DFT results

Formula & Symmetry & Case & Theory & Remark & Result \\
\hline
tetragonal hafnium silicate (HfSiO₄) & I4₁/amd & Al in an interstitial position & DD-RSH-CAM & a lower state may be missing; this method missed its lab check & highest stable charge 3 e \\
wurtzite GaN & P63mc & B on N's site & DD-RSH-CAM & a further charge may be stable & highest stable charge 4 e; lowest stable charge -2 e \\
macedonite (lead titanate) & - & substitutional Nb impurity at the Ti site & HSE06 & a further charge may be stable; this method missed its lab check & highest stable charge 1 e; lowest stable charge 0.00 e \\
zinc-blende indium phosphide & F-43m & substitutional Ir impurity at the In site & r²SCAN+rVV10 with HSE06 band edges & - & highest stable charge 2 e; lowest stable charge -1 e \\
2H-molybdenum disulfide & - & substitutional Br impurity at the S site & HSE06 & this method missed its lab check & highest stable charge 1 e \\
β-gallium oxide & C2/m & substitutional Br impurity at the O site, 4i site, CN = 3 (Ga), mean d = 1.91 Å & DD-RSH-CAM & the carriers may be the host's own; a charge may not be stable; a further charge may be stable; this method missed its lab check & highest stable charge 2 e \\
B-Nb2O5 & C2/c & F on O's site, on the 8f site with 2 Nb neighbours at a mean 1.94 Å & HSE06 & a further charge may be stable; this method missed its lab check & highest stable charge 1 e; lowest stable charge 0.00 e \\
monoclinic Al₇BN₈ & Cm & Cl in an interstitial position, alloy with an ordered atomic arrangement & HSE06 & a lower state may be missing; the guest may have taken a host atom's site; this method missed its lab check & highest stable charge 3 e \\
monoclinic HfO2 & P21/c & interstitial Mo & r²SCAN with HSE06 band edges & a lower state may be missing; a further charge may be stable; the carriers may be the host's own; a charge may not be stable & highest stable charge 6 e \\
cubic In₃AlAs₄ & P-43m & substitutional Ge impurity at the Al site, alloy with an ordered atomic arrangement & HSE06 & this method missed its lab check & highest stable charge 1 e; lowest stable charge 0.00 e \\
3C-gallium phosphide & - & substitutional Mg impurity at the Ga site & DD-RSH-CAM & this method missed its lab check & highest stable charge 0.00 e; lowest stable charge -1 e \\
paratellurite (tellurium dioxide) & - & substitutional Ge impurity at the Te site & HSE06 & a further charge may be stable & highest stable charge 0.00 e; lowest stable charge -2 e \\
GaAl7N8 & Cm & Fe on Ga's site, an ordered alloy & r²SCAN with HSE06 band edges & a charge may not be stable; this method missed its lab check & highest stable charge 2 e \\
tetragonal GeSi₃ & P-4m2 & Zn in an interstitial position, alloy with an ordered atomic arrangement & HSE06 & a further charge may be stable; a charge may not be stable; a lower state may be missing; this method missed its lab check & highest stable charge 2 e \\
CdI2-type hafnium disulfide & - & substitutional Cr impurity at the Hf site & r²SCAN+rVV10 with HSE06 band edges & a further charge may be stable; this method missed its lab check & highest stable charge 0.00 e; lowest stable charge -1 e \\
2H-tungsten diselenide & P6₃/mmc & substitutional Mn impurity at the W site & DD-RSH-CAM & a charge may not be stable; this method missed its lab check & highest stable charge 1 e; lowest stable charge -2 e \\
B-tantalum pentoxide & - & Mg in an interstitial position & DD-RSH-CAM & a lower state may be missing; a further charge may be stable; this method missed its lab check & highest stable charge 2 e; lowest stable charge 0.00 e \\
hexagonal cadmium selenide & - & substitutional Si impurity at the Cd site & DD-RSH-CAM & a further charge may be stable & highest stable charge 2 e; lowest stable charge 0.00 e \\
4H-silicon carbide & P6₃mc & substitutional Ba impurity at the Si site, at the 2a Wyckoff position with 4 C nearest neighbours, average distance 1.88 Å & r²SCAN with HSE06 band edges & - & highest stable charge 2 e; lowest stable charge -2 e \\
cubic indium arsenide & F-43m & substitutional Ba impurity at the In site & DD-RSH-CAM & this method missed its lab check & highest stable charge 1 e; lowest stable charge 0.00 e \\
zinc-blende cadmium sulfide & F-43m & substitutional Sn impurity at the Cd site & HSE06 & a further charge may be stable & highest stable charge 2 e; lowest stable charge 0.00 e \\
MgAl2O4 spinel & Fd-3m & interstitial Cr & HSE06 & a lower state may be missing; a charge may not be stable; the carriers may be the host's own; this method missed its lab check & highest stable charge 4 e \\
alpha-beryllium oxide & - & Ni in an interstitial position & HSE06 & a lower state may be missing; a charge may not be stable; a further charge may be stable; the carriers may be the host's own; this method missed its lab check & highest stable charge 3 e \\
wurtzite zinc oxide & - & Cu in an interstitial position & r²SCAN with HSE06 band edges & a lower state may be missing & highest stable charge 2 e; lowest stable charge 0.00 e \\
Ge4Se3S & P-1 & interstitial C, an ordered alloy & HSE06 & a lower state may be missing; a charge may not be stable; a further charge may be stable; this method missed its lab check & highest stable charge 2 e \\
Si2CN4 & Aea2 & As on Si's site & r²SCAN with HSE06 band edges & a further charge may be stable; this method missed its lab check & highest stable charge 1 e; lowest stable charge -1 e \\
monoclinic ScAl₇N₈ & Cm & Ni in an interstitial position, alloy with an ordered atomic arrangement & r²SCAN with HSE06 band edges & a lower state may be missing; the carriers may be the host's own; a charge may not be stable & highest stable charge 3 e \\
ferroelectric orthorhombic zirconia & - & Ni in an interstitial position & r²SCAN with HSE06 band edges & a further charge may be stable; a lower state may be missing & highest stable charge 4 e; lowest stable charge -2 e \\
alpha-GeTe & R3m & N on Te's site & DD-RSH-CAM & this method missed its lab check & highest stable charge 0.00 e; lowest stable charge -1 e \\
cubic magnesium oxide (MgO) & Fm-3m & Ar in an interstitial position & r²SCAN with HSE06 band edges & the carriers may be the host's own; a lower state may be missing; the guest may have taken a host atom's site & highest stable charge 2 e \\
BN & F-43m & P on B's site & r²SCAN with HSE06 band edges & a further charge may be stable & highest stable charge 2 e; lowest stable charge 0.00 e \\
monoclinic YAl₃N₄ & Cm & substitutional W impurity at the Y site, alloy with an ordered atomic arrangement & DD-RSH-CAM & - & highest stable charge 3 e; lowest stable charge 0.00 e \\